DFT results

Task: estimate the r²SCAN+rVV10 result for CoRhF6 (space group R-3, rhombohedral).
Answer: net moment 0.50 μB per atom

Q: What does HSE06 give for Cl substituting for S (site 6 of 6) in MgPb3Sn2S6 (space group P3m1, trigonal) (substituted fraction x = 1/18) (remark: doubtful)?
A: The net spin moment of the cell is 0.500 μB and the largest spin moment on one atom is 0.018 μB.

Q: What does SevenNet-0 (machine-learned potential) give for Nd2BiSb3O8I2 (space group I4mm, tetragonal)?
A: The bulk modulus is 51 GPa.

Q: What does PBEsol give for a neutral Zn-site vacancy (site 2 of 3) in SrMg2Zn9 (space group C2/m, monoclinic) (calculated in a cell of 36 atoms)?
A: The density of states within about 0.4 eV of the Fermi level is 0.300 states/eV per atom.

Task: estimate the PBEsol result for neutral Pt on the Ni site in Y3Pt2Ni (space group P21/m, monoclinic) (calculated in a cell of 24 atoms).
Answer: density of states within about 0.4 eV of the Fermi level 0.625 states/eV per atom

Q: What does DSH give for MgCd4SeTe4 (space group Cm, monoclinic)?
A: The calculated widest gap near the Fermi level is 1.985 eV and the calculated gap between filled and empty levels is 1.985 eV.

Q: What does r2SCAN give for a neutral As-on-S antisite in a sheet of SiAsS (36-atom cell)?
A: The ionization potential is 5.75 eV.

Task: estimate the PBEsol result for the (110) surface of Sc3Pd2 (space group P4/mmm) (9.2 Å film).
Answer: work function 3.46 eV

Task: estimate the PET-OMat-S (machine-learned potential) result for V2MoAl (space group P42/mmc, tetragonal).
Answer: energy of formation -0.18 eV per atom

Task: estimate the HSE06 result for Mo substituting for Zn (site 3 of 3) in α-Zn3P2 (space group P42/nmc, tetragonal) (substituted fraction x = 1/24) (remark: doubtful: it includes the strain energy of another functional's geometry).
Answer: substitution energy 2.48 eV

Q: What does LDA give for a neutral P vacancy (next to 7 Mg) in CaMg5P4 (space group P-3m1) (40-atom cell, from the pure elements)?
A: The defect formation energy is 3.18 eV.

Task: estimate the LDA result for a (010)-oriented film of TiV6Mo5 (around 13 Å thick, {110} surface in the parent cubic setting).
Answer: density of states within about 0.2 eV of the Fermi level 1.117 states/eV per atom

Q: What does MS0 give for Ge substituting for Ga (12-fold site) in YCu4Ga6 (space group P-6m2) (1 in 18)?
A: The density of states within about 0.4 eV of the Fermi level is 0.310 states/eV per atom.

Task: estimate the PET-OMat-S (machine-learned potential) result for Ti4Ag3Au5 (space group Imm2, orthorhombic).
Answer: bulk modulus 112 GPa

Task: estimate the PBEsol result for a (11-20)-oriented RbGaSbH surface (space group P3m1, trigonal) (film thickness 10.9 Å).
Answer: ionization potential 4.11 eV

Q: What does r²SCAN+SOC give for a (001)-oriented Ta6RhPt5 surface (space group Immm, orthorhombic) (film thickness 11.8 Å)?
A: The density of states within about 0.2 eV of the Fermi level is 0.807 states/eV per atom.

Q: What does SCAN give for InGaAl2N4 (space group I-42m)?
A: The calculated widest gap near the Fermi level is 2.374 eV and the calculated gap between filled and empty levels is 2.374 eV.

Q: What does PET-MAD-S 1.6 (machine-learned potential) give for Al5Ga3N4P4 (space group P1)?
A: The bulk modulus is 123 GPa.

Task: estimate the optB88-vdW result for the (11-20) surface of Ti2Ir3Sn2 (space group R3m) (6.6 Å film).
Answer: work function 4.54 eV

Q: What does r2SCAN give for In2Al2Se3S (space group Cm, monoclinic)?
A: The energy of formation is -0.83 eV per atom.

Q: What does PBEsol+DMFT give for a (101)-oriented film of Fe4CoSi (roughly 11 angstroms thick, using the ordered phase's crystallographic axes, outermost iron atoms replaced by osmium)?
A: The largest lasting moment of a d shell in the paramagnet is 2.204 μB and the largest instantaneous moment of a d shell is 2.547 μB.

Q: What does r2SCAN give for a (010)-oriented CuAl2Se3I surface (space group Cm, monoclinic) (film thickness 5.8 Å)?
A: The mean distance to the nearest neighbour is 2.335 Å, the distance between the film's outermost nuclei is 5.397 Å and the shortest distance between two atoms is 2.251 Å.

Q: What does r2SCAN give for a neutral Ba-site vacancy in BaPt2Au3 (space group P6/mmm, hexagonal) (calculated in a cell of 36 atoms)?
A: The density of states within about 0.4 eV of the Fermi level is 0.449 states/eV per atom.

Task: estimate the MACE-MPA-0 (machine-learned potential) result for TiNbCN (space group C2/m, monoclinic).
Answer: lowest optical phonon at the zone centre (negative if imaginary) 127.8 cm⁻¹

Task: estimate the AM05 result for a neutral As-on-P antisite in Ga4PAs2Sb (space group Amm2) (32-atom cell, from the pure elements) (remark: doubtful: it includes the strain energy of another functional's geometry).
Answer: defect formation energy 0.01 eV

Q: What does PBEsol give for Rh substituting for Ru in RuSn2 (space group I4/mcm, tetragonal) (substituted fraction x = 1/8)?
A: The substitution energy is -0.89 eV.

Task: estimate the SCAN+rVV10 result for a (11-20)-oriented SrNiTeO6 surface (space group P312, trigonal) (film thickness 5.0 Å).
Answer: ionization potential 7.14 eV

Q: What does PBEsol give for a (110)-oriented Rb3CrH6 surface (space group Fm-3m, cubic) (film thickness 9.3 Å)?
A: The ionization potential is 3.33 eV.

Q: What does MACE-MPA-0 (machine-learned potential) give for Zn2SiGeP4 (space group I-4)?
A: The volume is 20.0 Å³ per atom.

Task: estimate the HSE06 result for Lu4Te3S3O (space group C2, monoclinic).
Answer: median energy of the optical transitions 5.059 eV

Q: What does HSE06 give for the (11-20) surface of NiCuF6 (space group R-3) (4.9 Å film)?
A: The largest spin moment on one atom is 2.179 μB.

Task: estimate the PBEsol result for ErCoC (space group P42/mmc, tetragonal).
Answer: lattice constant a 3.577 Å, lattice constant c 6.687 Å, density 9.245 g/cm³, mean distance to the nearest neighbour 2.008 Å and mean distance from C to its 2 nearest neighbours 1.789 Å